Calculated properties

Compound & System & Method & ¹³C isotropic hyperfine parameter a$_{iso}$ [MHz] & Axial component b of the carbon-13 hyperfine tensor (A∥ = a + 2b) [MHz] & Spin-up minus spin-down electron count in the atom's Voronoi cell [electrons] \\
\hline
4H-silicon carbide & $\mathrm{B_{C}}$–$\mathrm{Si_{C}}$ center, 4H polytype, charge 0, spin 1/2, on the quasi-cubic site of C and the quasi-cubic site of C, about C1 symmetry, nucleus: C with 4 Si at 1.88 to 1.90 Å, 6.15 Å from the atom with the most spin & DD-PBE0 on HSE06 geometries & 12.9 & 4.11 & 0.040 \\
diamond (carbon) & $\mathrm{Mg_{C}}$–$\mathrm{H_{i}}$ center, charge 0, spin 1/2, about Cs symmetry, nucleus: C with 4 C at 1.46 to 1.56 Å, 1.46 Å from the atom with the most spin, mean of 2 alike & DD-PBE0 on HSE06 geometries & -10.9 & 1.41 & 0.002 \\